First-principles data

compound & symmetry & case & method & remark & result \\
\hline
trigonal ordered AlAs0.5Sb0.5 & P3m1, #156 & - & LDA & - & bulk modulus 63 GPa \\
hexagonal HfRe2 & P63/mmc, #194 & - & AM05 & - & density of states within about 0.4 eV of the Fermi level 0.861 states/eV per atom \\
Cd2MnSeTe2 & Imm2 & - & HSE06 & - & largest spin moment on one atom 4.472 μB \\
orthorhombic Al3As2InP2 & Fmm2, #42 & - & PBE & - & volume 23.4 Å³/atom \\
SSe3SiSn & - & 2D slab, using the SnGeSSe3 cell parameters & HSE06 & - & theoretical smallest direct gap 1.192 eV \\
tetragonal AlSb & P4/mmm, #123 & - & PBEsol & doubtful & density of states within about 0.2 eV of the Fermi level 0.489 states/eV per atom; mean Fermi velocity 9.347 10⁵ m/s \\
trigonal Ga2InO6Sc & P3m1, #156 & +1% biaxial strain parallel to (0001) & PBE & doubtful & hole mass (harmonic mean over directions) 0.646 m_e \\
tetragonal ordered Ge0.25Si0.75 & P-4m2, #115 & -4.5% (001) biaxial strain, out-of-plane dimension fixed & PBE & - & energy relative to the unstrained cell 57.63 meV/atom; mean in-plane stress, positive in tension -10.63 GPa \\
tetragonal CSi6Sn & P-42m, #111 & -0.5% biaxial strain parallel to (001) & SevenNet-l3i5 (machine-learned potential) & - & energy relative to the unstrained cell 0.340 meV/atom; mean in-plane stress, positive in tension -0.564 GPa \\
hexagonal As3Ga2In & P63mc, #186 & - & HSE06+D3(BJ) & - & theoretical band gap 0.69 eV \\
monoclinic AgIn & C2/m, #12 & - & r²SCAN & - & lowest optical phonon at the zone centre (negative if imaginary) 56.86 cm⁻¹ \\
rhombohedral NiPtSn2Ti2 & R3m, #160 & using the Zr2PtNiSn2 cell parameters & PBEsol & - & mean distance to the nearest neighbour 2.647 Å; mean distance from the Ti site to its first shell of neighbours 2.846 Å \\